Calculated properties

| compound | symmetry | method | atomic volume [Å^3/atom] |
|---|---|---|---|
| triclinic Y4Al4O11 | #1 | r2SCAN+rVV10 | 10.6 |
| DyHg6 | P4/mmm | r2SCAN meta-GGA | 24.8 |
| NaCdBi | Pnma | r2SCAN+rVV10 | 28.1 |
| rhombohedral In3Se2S2 | #166 | r2SCAN meta-GGA | 24.5 |
| tetragonal Sr3Ge2O7 | #139 | HSE06 hybrid DFT | 12.1 |
| cubic NdCu3Ga4O12 | #204 | r2SCAN+U | 9.8 |
| rhombohedral In3Se4 | #166 | r2SCAN meta-GGA | 26.1 |
| Ac2C2I | C2/c | optB86b-vdW | 25.7 |
| hexagonal Ca(SH)I | #186 | r2SCAN+rVV10 | 26.9 |
| Sr2PrInSe5 | Cmc21 | r2SCAN+rVV10 | 28.3 |
| Ti2AlC MAX phase | #194 | r2SCAN meta-GGA | 13.9 |
| tetragonal PrNi2Bi2 | #129 | r2SCAN+rVV10 | 21.5 |
| rhombohedral AgGaSiO4 | #161 | r2SCAN meta-GGA | 18.7 |
| monoclinic Ca3FeMoO7 | #8 | r2SCAN+U | 12.6 |
| trigonal Na2SrO2 | #164 | r2SCAN meta-GGA | 15.0 |
| In2BiP | I-42d | HSE06 hybrid DFT | 31.3 |